Simulation summary

CaLaGdCu6 (space group P6/mmm) was studied in DFT (PBEsol), where its density of electronic states g(E) within roughly 0.4 eV on either side of the Fermi level equals 0.733 states/eV per atom, its degree of spin polarisation around EF equals -16.78 %, its maximum zone-centre phonon frequency ω_max of the modelled cell equals 229.8 cm-1, its largest single-site spin moment (m_max) equals 7.048 Bohr magnetons and its E − E(P-6m2 ordering) equals -0.532 meV/atom.